Simulation summary

crystal & space group & system & method & remark & bulk elastic modulus [GPa] \\
\hline
HgCdSe2 & P63mc & - & SevenNet-l3i5+D3(BJ) (machine-learned potential) & - & 48 \\
CdAs2O6 & P-31m & - & PET-OMat-S (machine-learned potential) & - & 128 \\
Pd2NiSi6 & I4/mmm & - & PBEsol & - & 146 \\
WMn & Pm-3m & - & PBEsol & not the ground state & 290 \\
ScGaO3 & Pm-3m & - & PBEsol & - & 201 \\
L12 PtCu3 & - & - & EAM (force field) & - & 163 \\
YInN2 & P4/nmm & at the lattice parameters of ScInN2 & PBE & - & 260 \\
tetragonal lanthanum oxychloride & - & - & r2SCAN & - & 76 \\
Ti3MoN2 & C222 & - & PET-OMat-S (machine-learned potential) & - & 185 \\
InGaAs2 & Cm & - & PBE & - & 54 \\
PbSi9 & I-4 & - & PBE & - & 78 \\
MnFe3 & P2/m & - & MEAM (force field) & - & 160 \\
PbMgSSe & Pmm2 & - & PET-OMat-S (machine-learned potential) & - & 34 \\
Li2MnCo3O8 & R3m & - & PET-OMat-S (machine-learned potential) & - & 114 \\
MgLi & Pm-3m & at the lattice parameters of MgAg & PBEsol & - & 40 \\
Co3Fe & P-3m1 & - & EAM (force field) & - & 165 \\